HISS run on CS2 (P42/mnm), at 1.5 GPa finished: calculated minimum vertical band gap = 3.771 eV
HSE06+D3(BJ) run on Cu3Nb2S8 (P-3m1) finished: maximum site-projected spin moment = 0.383 μB
sX-LDA run on CuAgSc2S3Te (Cm), on the lattice of CuAgAl2S3Te finished: calculated VBM–CBM gap = 1.32 eV
PBE0 run on CH4N2Se (Pmc21), in the unit cell of CH4N2S (remark: doubtful: a control may not isolate what it is meant to, or may not be quite as described) finished: calculated minimum vertical band gap = 4.776 eV